Computed values

| Crystal | Case | Functional | Result |
|---|---|---|---|
| the second transition state in the aqueous cleavage of the Si-H bond of Si(OH)3-H by water (helped by H3PO4) | 3 further explicit waters, etchant at 1 mol/L, associative path; at this point: Si-H breaks and 4 H transfers | ωB97M-V/SMD//B3LYP-D4 | Wiberg bond index of the Si–H bond to the leaving group 0.39; IAO charge on the central Si atom 1.78 e; IAO charge on the leaving H -0.30 e |
| intermediate in the aqueous oxidation of the Si-H bond of Si(SiH3)2(OH)-H (a cluster model of silicon) by H2O2 with F⁻ | 3 further explicit waters, etchant at 1 mol/L, its parts already together, multistep oxidation; at this point: adduct | ωB97M-V/SMD//B3LYP-D4 | Wiberg bond index of the Si–H bond to the leaving group 0.90; IAO charge on the central Si atom 0.70 e; IAO charge on the leaving H -0.17 e |
| intermediate in the aqueous cleavage of the Si-H bond of SiH3-H by NH2O⁻ | 3 further explicit waters, etchant at 1 mol/L, associative path; at this point: adduct | ωB97M-V/SMD//B3LYP-D4 | Wiberg bond index of the Si–H bond to the leaving group 0.90; IAO charge on the central Si atom 0.65 e; IAO charge on the leaving H -0.21 e; bond order (Wiberg) of the new Si–O linkage 0.34 |
| the transition state in the aqueous oxidation of the Si-H bond of Si(OSiH3)3-H (a cluster model of silicon's native oxide) by Cl2 | 3 further explicit waters, etchant at 1 mol/L, one-step oxidation; at this point: Si-O forms, H-Cl forms, Si-H breaks, Cl-Cl breaks and H transfer | ωB97M-V/SMD//B3LYP-D4 | Wiberg bond index of the Si–H bond to the leaving group 0.82; IAO charge on the central Si atom 1.61 e; IAO charge on the leaving H -0.22 e; WBI of the forming Si–O bond 0.32 |
| the intermediate in the aqueous oxidation of the Si-H bond of Si(SiH3)(OH)2-H (a cluster model of silicon) by peracetic acid | 3 further explicit waters, etchant at 1 mol/L, multistep oxidation; at this point: adduct | ωB97M-V/SMD//B3LYP-D4 | Wiberg bond index of the Si–H bond to the leaving group 0.85; IAO charge on the central Si atom 1.23 e; IAO charge on the leaving H -0.22 e |